Calculated properties

compound, space group, case, method, remark, result
IrSi, Pnma, "interstitial Ar, under 1 bar of Ar, if no compound forms", r2SCAN+rVV10 on rescaled r2SCAN geometries, "not checked against measurements; the small cell strains the interstitial, raising its energy", log10 of the solubility in Ar atoms per host atom (100 °C) -116.5; log10 of the solubility in Ar atoms per host atom (400 °C) -67.7; log10 of the solubility in Ar atoms per host atom (800 °C) -45.0
Co monomer at an A step (square microfacet) on Au(111), -, -, transition-state theory on RPBE with r2SCAN+rVV10's prefactor, the same calculation in r2SCAN+rVV10 missed its lab check on barriers, rate per path of descending the step by a hop (25 °C) 1.4e+06 s⁻¹; rate per path of descending the step by a hop (100 °C) 2.6e+07 s⁻¹; rate per path of descending the step by a hop (250 °C) 7.5e+08 s⁻¹; rate per path of descending the step by a hop (400 °C) 4.8e+09 s⁻¹
Ir(CH2CHCH2)(CO)3* dissociation into Ir(CH2CHCH2)(CO)2* and CO* on O-precovered Ir(111) (7.4 O/nm²), -, 1.61 nm² of surface per periodic cell, harmonic transition-state theory on RPBE//rev-vdW-DF2, "a ligand is bound by another atom than usual; an adsorbed state may be short-lived; may be too fast, as any rise to the separated fragments isn't counted", log10 of the forward rate constant in s⁻¹ (200 °C) 12.7; log10 of the forward rate constant in s⁻¹ (300 °C) 12.8; log10 of the forward rate constant in s⁻¹ (400 °C) 12.8
otherwise hydrogen-terminated Si(001)-2×1 surface, -, "reaction CH3* + H* → CH4(g) (recombinative desorption) at facing atoms of two dimer rows (Si-CH3 and Ge-H), calculated in a cell of 2.36 square nanometers", HSE06-D3(BJ)//r2SCAN+rVV10 with a ωB97M-V cluster correction, r2SCAN+rVV10 missed its lab check on barriers, activation barrier 3.38 eV
"interstitial Mn solute atom in hydrogen-containing amorphous silicon nitride (SiN:H, 20% H)", -, "defect charge 0, energetically preferred site of each cell, arithmetic mean over cells", r²SCAN, not checked against measurements; the glass is a bond-switching model; the guest binds to a flaw of the glass in some cells, solution energy (against bulk Mn) 0.42 eV; solution energy (against a free Mn atom) -2.80 eV
Sn grain-boundary diffusion in fcc Rh along the Σ5 (310)[001] symmetric tilt boundary, -, -, r²SCAN, this method missed its lab check, energy of the substitutional Sn above the most stable state of Sn there 0.00 eV; energy of the pair of substitutional Sn and a vacancy on Rh sites above the most stable state of Sn there 0.83 eV; energy of the Sn interstitial or interstitialcy above the most stable state of Sn there 0.94 eV
gaseous Ti2(dmae)4(C2H4O2)2 (C2H4O2 has SMILES [O-]CC[O-]), -, "from the solid, SG P-1, 1 formula unit in the primitive cell", rev-vdW-DF2, -, dipole moment 0.89 D; lowest harmonic wavenumber 20 cm-1; mean Ti-O bond length 1.938 Å; mean Ti-N bond length 2.454 Å; mean bridged Ti-Ti distance 3.320 Å
AbbA BccB stacking configuration of a parallel GaSe bilayer, -, "biaxial strain of +2%, stacking sequence read from the bottom up, capital letters denote anions", optB86b-vdW, not checked against measurements, electrostatic potential step (vacuum above minus below) -21.3 mV; interlayer shear mode of rigid layers 14.1 cm-1; interlayer breathing mode of rigid layers 25.4 cm-1; mean electrostatic potential at the upper layer's atoms minus the lower's -22.5 mV
Ge dangling bond backed by two Si and one Ge near the interface of SiO2 on relaxed Si0.25Ge0.75(001), -, "0.9 Å into the Si0.25Ge0.75 from interface 1, total charge 0, reaction: Ge• + HF → Ge-F + H", HSE, "one path at one site in one model; the released atom ends up bonded, not free; an end point may not be fully relaxed; the products have a lower arrangement; not checked against measurements", reverse barrier 0.93 eV; reaction energy (final less initial state) 0.40 eV
HfO2 on SiO2/Si(110), -, O atom (bonded to 2 Si at 1.62 to 1.65 Å with an angle of 140°; 4.4 Å from the defect's centre; 0.6 Å into the amorphous SiO2 from the Si/SiO2 interface at the channel's lower face) at interstitial H (charge -1; 0.6 Å into the amorphous SiO2 from the SiO2/HfO2 interface nearest the channel's lower face) in a stack, HSE06 ΔSCF, atoms' shifts narrowly missed their lab check; one small model of the interface, core-level O 1s binding-energy shift (relative to the same atom without the defect) -0.16 eV
the reaction Cu(cod)* → Cu(cyclo[CH2CH2CHCHCH2CHCHCH])* + H* on Al/Cu-terminated η2-CuAl(001) (axes b < c < a), -, "cod: 1,5-cyclooctadiene", optB88-vdW//rev-vdW-DF2, this method puts whole depositions too far uphill, reaction energy (each species adsorbed separately) 0.30 eV
HfZrO4, Pc, "Ta on Hf's site, polar orthorhombic phase, Hf and Zr in alternate (001) planes, charge -1, spin 1, about C1 symmetry, nucleus: O with 2 Zr at 2.03 to 2.17 Å and 1 Hf at 2.10 Å, 3.57 Å from the atom with the most spin", PBEsol on HSE06 geometries, -, isotropic ¹⁷O hyperfine coupling a -5.25 MHz; axial ¹⁷O hyperfine coupling b (A∥ = a + 2b) -1.05 MHz; quadrupole coupling eQVzz/h of ¹⁷O 1.21 MHz; net spin on the atom (in its Voronoi cell) 0.029 electrons
sinoite (disilicon dinitride oxide), -, "Vac_N-F_O, charge -1, C1 symmetry, atom: the defect's F, with 1 Si as neighbours", r²SCAN, -, "single-atom (Einstein) wavenumber (stiffest axis, with all other atoms held) 559 cm-1; single-atom (Einstein) wavenumber (middle axis, with all other atoms held) 295 cm-1; single-atom (Einstein) wavenumber (softest axis, with all other atoms held) 194 cm-1"
"first intermediate in the aqueous cleavage of the Ge-Si bond of Ge(OH)2-Si on an edge of a ten-atom cage cut from silicon and capped with H, as on a (100) face, with Si elsewhere (a cluster model of SiGe) by HF", -, "3 further explicit waters, etchant at 1 mol/L, associative path; at this point: adduct", ωB97M-V/SMD//B3LYP-D4, -, Ge-Si Wiberg bond order (bond to the leaving group) 0.92; intrinsic atomic orbital charge on the central Ge 0.90 e; intrinsic atomic orbital charge on the leaving Si 0.05 e; Ge-F Wiberg bond order (new bond) 0.29
NbN, P-6m2, "interstitial O, under 1 bar each of H2O and H2, if no compound forms", r²SCAN, not checked against measurements, log10 of the solubility in O atoms per host atom (100 °C) -36.4; log10 of the solubility in O atoms per host atom (400 °C) -21.4; log10 of the solubility in O atoms per host atom (800 °C) -14.3
silicon vacancy close to the Si(001)/Si2N2O interface, -, "Δz = 3.5 Å into Si from interface 1, site with coordination 4 (all Si)", TASK, one site in one model; a nearby site is lower; a lower state of another sort isn't counted; a broken-symmetry spin state; the same calculation in HSE06 missed its lab check, effective correlation energy U (charge +1) 0.40 eV; effective correlation energy U (charge 0) 0.71 eV; effective correlation energy U (charge -1) 0.41 eV; effective correlation energy U (charge -2) 0.47 eV
an isolated pair of neutral Re and Ir atoms, -, "lowest electronic state found, spin-unrestricted", scalar-relativistic r2SCAN, -, net number of unpaired spins (1.6 Å apart) 2; net number of unpaired spins (1.8 Å apart) 2; net number of unpaired spins (2 Å apart) 4
"SiCl4* → SiCl3* + Cl* on F-precovered, Si-terminated tetragonal MoSi2(112) (14.5 F/nm²)", -, 1.24 nm² of surface per periodic cell, harmonic transition-state theory on RPBE//rev-vdW-DF2, "the layer has a lower arrangement that the search missed; the saddle has no imaginary mode on a rigid slab; the surface itself rearranges; may include a further rebuilding of the surface; the saddle is mainly another motion than the bond's breaking; may be too fast, as any rise to the separated fragments isn't counted", "log10 of the reaction probability per collision from the gas (300 °C, if the layer doesn't block it) -43.5"
an O vacancy in amorphous In-Ga-Zn oxide (In:Ga:Zn = 2:1:1), -, -, DD-PBE0, "a learned potential made the glass; not checked against measurements; some of its traps are shallow in r2SCAN, and may ionise in a larger cell", "standard deviation over sites of the transition level (+2/0, after any downhill hop at each charge) 0.29 eV"
amorphous oxide of In and Ga in the atomic ratio 1:5, -, "O atom (bonded to 1 In and 2 Ga; 2.41 Å from the defect) at an O vacancy with two H 4.2 and 7.2 Å away (charge +2; as one H on metal and a hydroxyl; the missing O was bonded to 3 Ga; the metals nearest to the vacant site are Ga at 1.9 Å, Ga at 2.2 Å, Ga at 2.3 Å, Ga at 3.0 Å and Ga at 3.0 Å)", HSE06 on r2SCAN geometries, such values missed their lab check; a learned potential made the glass, quadrupole coupling C_Q of ¹⁷O 4.68 MHz
amorphous oxide of Ga and Zn in the atomic ratio 2:1, -, "Zn atom (bonded to 5 O; 3.75 Å from the defect) at interstitial H (charge -1; as H on metal; nearest metals Ga at 1.7 Å, Ga at 1.8 Å, Zn at 2.7 Å, Zn at 3.0 Å and Ga at 3.1 Å)", HSE06 on r2SCAN geometries, such values missed their lab check; a learned potential made the glass; usually not the lowest form at this charge, quadrupole coupling C_Q of ⁶⁷Zn -12.9 MHz
clean wz-ZnO(10-10) surface, -, "ordered monolayer of the thiol C6H6S (R-SH → RS* + H*, R = phenyl, H* on a surface anion), surface density 3.98 molecules per nm², 2 in each cell", optB88-vdW on rev-vdW-DF2 geometries, this kind of calculation missed its lab check; such changes were mostly too negative, "change in work function on coating (the step in the vacuum level, with no band bending) -0.86 eV"
sphalerite-type cadmium telluride, -, "H_i-H_i, Q = 0 e, point symmetry -42m (D_2d)", HSE06 at r2SCAN's lattice, -, "bond length H-H (at the defect, 64-site cell, one k-point) 0.750 Å"
indium phosphide, #216, "ordered Si-for-In substitution (1 per 8 In sites), charge-neutral In7SiP8 cell with F-43m symmetry, under [111] uniaxial tensile stress, remaining stresses zero", r²SCAN, not checked against measurements; earlier instabilities weren't tested, ideal tensile strength (first peak of the true stress) 11.5 GPa; engineering tensile strain at the peak stress 17.5 %; change in the ideal tensile strength from the pure host's -8.9 %